Calculated properties

Task: estimate the DFT (PBEsol) result for BaGa4Sn in P3m1.
Answer: N(E) within ~0.2 eV of EF 0.392 states/eV per atom

Task: estimate the DFT (PBEsol) result for Ag(0 0 1) surface in Fm-3m (8.1 Å thick).
Answer: N(E) within ~0.2 eV of EF 0.295 states/eV per atom

Q: What does DFT-LDA give for B2Fe3Ni(1 1 0) surface in Fmm2 (7.0 Å thick)?
A: The N(E) within ~0.2 eV of EF is 0.869 states/eV per atom, the spin polarization near the Fermi level is -25.82 % and the maximum atom-resolved spin moment is 2.340 μB.

Q: What does DFT (PBE) give for hcp Fe(0001) surface in P63/mmc (21.1 Å thick) (remark: doubtful)?
A: The N(E) within ~0.2 eV of EF is 1.355 states/eV per atom.

Q: What does DFT (PBEsol) give for the (001) surface of TiAl2 in Cmcm (3.8 Å film)?
A: The N(E) within ~0.2 eV of EF is 1.309 states/eV per atom.

Q: What does DFT (PBEsol) give for hexagonal NiS?
A: The N(E) within ~0.2 eV of EF is 0.621 states/eV per atom and the average electron speed at the Fermi level is 3.549 10⁵ m/s.

Task: estimate the DFT (r2SCAN) result for CoFeMn(1 0 0) surface in I4mm (7.0 Å thick).
Answer: N(E) within ~0.2 eV of EF 0.735 states/eV per atom, spin polarization near the Fermi level -28.78 % and maximum atom-resolved spin moment 3.914 μB

Q: What does DFT-LDA give for a (10-10)-cut slab of PtTe (film thickness ~7 Å) (remark: doubtful)?
A: The N(E) within ~0.2 eV of EF is 0.511 states/eV per atom.

Task: estimate the DFT (PBEsol) result for C54 Ge2Ti.
Answer: N(E) within ~0.2 eV of EF 0.360 states/eV per atom

Task: estimate the DFT (r2SCAN) result for the (010) surface of MnFe2Co in Imm2 (6.0 Å film).
Answer: N(E) within ~0.2 eV of EF 0.828 states/eV per atom, spin polarization near the Fermi level -64.32 % and maximum atom-resolved spin moment 3.638 μB

Q: What does r²SCAN+SOC give for a (111) film of LaAc3 (about 9 Å thick)?
A: The N(E) within ~0.2 eV of EF is 1.820 states/eV per atom.

Q: What does PBE+D3(BJ) give for In3Sr in P63/mmc (remark: doubtful)?
A: The N(E) within ~0.2 eV of EF is 0.480 states/eV per atom.